Simulation summary

Au10Zn2Bi (space group P-1), Al substituting for Zn (site 1 of 2), 1 in 4 by DFT-r2SCAN (remark: doubtful: it includes the strain energy of another functional's geometry) → substitution energy -0.59 eV